With HSE, we obtain for orthorhombic TlMo<sub>2</sub>O<sub>2</sub>Cl<sub>7</sub> (Pmmn) a calculated widest DOS gap near the Fermi level E<sub>F</sub> of 2.236 eV, a calculated HOMO-LUMO energy gap ΔE<sub>HL</sub> of 2.236 eV and a largest on-site spin moment of 0.879 Bohr magnetons.
With DD-r2SCANH, we obtain for a neutral carbon vacancy in orthorhombic CsRbC<sub>2</sub> (Pnma) (32-atom cell) a calculated widest DOS gap near the Fermi level E<sub>F</sub> of 3.026 eV, a calculated HOMO-LUMO energy gap ΔE<sub>HL</sub> of 3.026 eV, a total spin magnetic moment of the cell of 2 Bohr magnetons and a largest on-site spin moment of 1.625 Bohr magnetons.
Calculations on cubic Nb<sub>4</sub>SnSe<sub>8</sub> (F-43m) with HSE yield a calculated widest DOS gap near the Fermi level E<sub>F</sub> of 0.469 eV and a calculated HOMO-LUMO energy gap ΔE<sub>HL</sub> of 0.000 eV.
With r²SCAN, we obtain for an aluminum dopant on a germanium site in orthorhombic Sn<sub>4</sub>GeSi<sub>3</sub> (Amm2) (1 in 4) a calculated widest DOS gap near the Fermi level E<sub>F</sub> of 0.223 eV and a calculated HOMO-LUMO energy gap ΔE<sub>HL</sub> of 0.000 eV.
Calculations on triclinic Ag<sub>2</sub>AlAsS<sub>4</sub> (P1) with GGA-PBEsol yield a calculated widest DOS gap near the Fermi level E<sub>F</sub> of 1.108 eV and a calculated HOMO-LUMO energy gap ΔE<sub>HL</sub> of 1.108 eV.
With HSE, we obtain for a phosphorus dopant on a germanium site in double perovskite MgLa<sub>2</sub>GeO<sub>6</sub> (1 in 4) a calculated widest DOS gap near the Fermi level E<sub>F</sub> of 5.497 eV and a calculated HOMO-LUMO energy gap ΔE<sub>HL</sub> of 0.000 eV.
With r²SCAN, we obtain for an aluminum dopant on a titanium site in cubic titanium orthosilicate (TiSiO<sub>4</sub>) (F-43m) (1 in 4) a calculated widest DOS gap near the Fermi level E<sub>F</sub> of 4.266 eV and a calculated HOMO-LUMO energy gap ΔE<sub>HL</sub> of 0.000 eV.
With DD-RSH-CAM, we obtain for a neutral K vacancy (site 2 of 2) in K2CdPbO4 (P2/m) (32-atom cell) a calculated widest DOS gap near the Fermi level E<sub>F</sub> of 1.908 eV, a calculated HOMO-LUMO energy gap ΔE<sub>HL</sub> of 0.000 eV, a total spin magnetic moment of the cell of 1 Bohr magnetons and a largest on-site spin moment of 0.180 Bohr magnetons.
Calculations on a lithium dopant on a tin site (next to 3 S and 3 Te) in trigonal Pb<sub>4</sub>Sn<sub>2</sub>S<sub>3</sub>Te<sub>3</sub> (P3m1) (1 in 6) with HSE yield a calculated widest DOS gap near the Fermi level E<sub>F</sub> of 0.591 eV and a calculated HOMO-LUMO energy gap ΔE<sub>HL</sub> of 0.000 eV.
With GGA-PBEsol, we obtain for a palladium dopant on a copper site in chalcopyrite copper aluminum diselenide (1 in 16) (remark: doubtful: the moment doesn't fit the electron count, so bands are partly filled on this k-mesh) a calculated widest DOS gap near the Fermi level E<sub>F</sub> of 0.721 eV and a calculated HOMO-LUMO energy gap ΔE<sub>HL</sub> of 0.000 eV. Experimentally, undoped CuAlSe2 (I-42d) has a band gap of 2.72 eV (298 K, direct).
Calculations on a neutral mercury antisite on the arsenic site in rhombohedral Cs<sub>2</sub>K<sub>2</sub>HgAs<sub>2</sub> (R-3m) (28-atom cell) with r²SCAN yield a calculated widest DOS gap near the Fermi level E<sub>F</sub> of 0.444 eV and a calculated HOMO-LUMO energy gap ΔE<sub>HL</sub> of 0.000 eV.
With HSE, we obtain for orthorhombic In<sub>3</sub>Ga<sub>4</sub>P<sub>6</sub>As (Imm2) a calculated widest DOS gap near the Fermi level E<sub>F</sub> of 1.621 eV and a calculated HOMO-LUMO energy gap ΔE<sub>HL</sub> of 1.621 eV.